Calculated properties

[r2SCAN] Pb4Te3Se, sheet (remark: doubtful: it includes the strain energy of another functional's geometry): E_mix (reference: PbSe and PbTe sheets of the same type) = 14.20 meV atom⁻¹
[r2SCAN+rVV10] β-TiCl3 (P6_3/mcm) (remark: doubtful): density of states within about 0.4 eV of the Fermi energy = 0.382 states/eV per atom, spin polarisation near the Fermi level = 28.51 %
[r2SCAN] ordered In0.5Al0.5BP2 (Amm2): conduction-band effective mass = 0.51 m₀
[PBE] wurtzite ZnO (P63mc), (10-10) surface, 11.4 Å film: mean nearest-neighbor separation = 1.943 angstrom, height difference between the highest and lowest nuclei in the film = 9.461 angstrom, minimum interatomic distance = 1.865 angstrom
[SevenNet-0 (machine-learned potential)] AlLiF4 (P-43m): mean atomic volume = 12.5 Å³ per atom
[PBE] ordered CdS0.5Se0.5 (R-3m), neutral Se vacancy, 28-atom cell: density of states within about 0.4 eV of the Fermi energy = 0.123 states/eV per atom
[LDA] CoGa3 (P42/mnm), (100) surface, 12.5 Å film: density of states within about 0.2 eV of the Fermi energy = 0.550 states/eV per atom
[r2SCAN] ordered Sn0.8Ge0.2Se0.2Te0.8 (R3m), (11-20)-oriented surface, 4.3 Å film: γ_surf = 0.18 J/m^2
[PBEsol] Sn2CuCo (P-3m1), (10-10)-oriented surface, 13.8 Å film: mean nearest-neighbor separation = 2.513 angstrom, height difference between the highest and lowest nuclei in the film = 12.22 angstrom, minimum interatomic distance = 2.480 angstrom
[PBE0@PBE] ordered Cd0.5Zn0.5Te (R3m), (11-20)-oriented surface, 9.0 Å film: electron affinity χ = 3.24 eV
[PBE] Ge3As4 (P-43m), neutral Ge antisite on the As site, 28-atom cell, Ge-rich: E_form = 0.68 eV
[LAK] ordered Al0.8In0.2As0.6Sb0.4 (Cm) (remark: doubtful: it includes the strain energy of another functional's geometry): E_f = -0.39 eV/atom